DFT results

PBE run on HF (space group Cmc21) finished: magnetic moment = 0.00 μ_B/atom
r2SCAN+D4 run on triclinic N₂IO₆Br (space group P1) finished: density ρ = 3.01 g/cm³, formation energy with respect to competing phases = 58 meV/atom
r2SCAN+rVV10 run on orthorhombic NaRbS₃ (space group Cmc2₁) finished: calculated Eg = 1.54 eV
HSE06 run on NaLi3Cu2N2 (space group Pmm2) finished: magnetic moment = 0.00 μ_B/atom